According to HSE06-D3(BJ)//r²SCAN+rVV10, the reaction [C2H3O2]* + Ru(tmm)(CO)3 → [C2H3O2]Ru(tmm)(CO)2* + CO (Ru(tmm)(CO)3 = tricarbonyl(trimethylenemethane)ruthenium) at a full inhibitor layer of acetic acid (bound by AcOH + OH* → C2H3O2* + H2O; 5.6 per nm²), less one molecule per cell, on Cu2O(100) with 5.6 bridging OH per nm² (a model of copper's native oxide) (1.43 nm² cell) (remark: not checked against measurements; an unconfirmed saddle) has an energy of the transition state with respect to the separated reactants of 1.48 eV and a barrier height measured from the adsorbed state of 2.19 eV.
At the RPBE on rescaled r²SCAN geometries level, an extra F atom in amorphous Ta36Si14N50 (in one cell, at the most stable site, with nearby atoms Ta 2.07, Ta 2.09, N 2.49 Å away, without zero-point energy) (remark: not checked against measurements; a learned potential made the glass) shows an absorption energy per atom at the most stable site relative to F2 gas of -3.48 eV.
According to r²SCAN+rVV10//rev-vdW-DF2, cyclo-CH2CHCHCH2CHCHCHCH adsorbed on Cu(111) (remark: the same calculation in rev-vdW-DF2 missed its lab check) has a binding energy to the surface (negative if bound) of -1.36 eV and a ΔE_form (ref. CH4(g) and H2(g)) of 9.27 eV.
According to r²SCAN+rVV10, SiH2I2 adsorbed on Ru(0001)-(2×2)-O with 0.25 ML O in hcp hollows (adsorbed as the whole molecule, 0.99 per square nanometre) (remark: at best metastable, as a reacted form is lower in r2SCAN+rVV10) has an energy cost of deforming the surface to its adsorbed geometry of 0.22 eV, an energy cost of distorting the adsorbate from its free geometry to its adsorbed geometry of 1.38 eV, a ΔE_int of the deformed adsorbate and slab of -2.98 eV, a nonlocal correlation contribution to the adsorption energy (dispersion) of -0.53 eV, a zero-point vibrational energy difference upon adsorption of 0.01 eV and a highest adsorbate harmonic frequency of 2210 1/cm.
At the r²SCAN ΔSCF level, the complex formed by aluminum-site silicon and a vacancy on the oxygen sublattice in α-Al2O3 (charge +1, atom: O with 1 Si at 1.80 Å and 3 Al at 1.89 to 2.06 Å, 1.8 Å from the defect) (remark: such values missed their lab check) shows an O 1s BE shift vs. pristine crystal of 0.56 eV, an initial-state O 1s binding-energy shift with respect to the pristine crystal of 0.89 eV and a final-state contribution to the O 1s core-level shift relative to the perfect crystal of -0.33 eV.
According to LAK on r²SCAN geometries, a Zn atom (bonded to 5 O at 1.93 to 2.41 Å) in amorphous InGaZnO_x (In/Ga/Zn molar ratio 5/1/6) (non-defective cell, melt-quench realization 4) (remark: such values missed their lab check; a learned potential made the glass) has a ⁶⁷Zn NQCC (C_Q) of -18.4 MHz.
According to r²SCAN + Boltzmann transport, CsCl-type RhAl(110) under a thin melt-quenched SiO2 layer deposited with about 4 extra O atoms per nm² (layer of 43 atoms per nm², mean of 2 samples, 100 Å² surface cell) (remark: this method missed its lab check on pure metals; a learned potential made the layer; a wider cell would probably scatter more) has a 1 - p (0 for a specular surface) of 0.287, a Δρ·d per surface, thick-film limit, averaged over current directions of 8.13 μΩ cm nm, a Δρ·d per surface, thick-film limit, I ∥ [001] of 9.25 μΩ cm nm and a Δρ·d per surface, thick-film limit, I ∥ [1-10] of 7.06 μΩ cm nm.
According to HSE06, interstitial B in diamond cubic Si (Fd-3m) (net spin 1 μB at charge 0 and 0 μB at charge -1) (remark: one charge is never the lowest (negative U); such barriers missed their lab check, and real ones can be far lower) has a Marcus activation energy for electron capture by the defect in charge state 0 of 0.01 eV and a Marcus activation energy for hole capture by the defect in charge state -1 of 0.30 eV.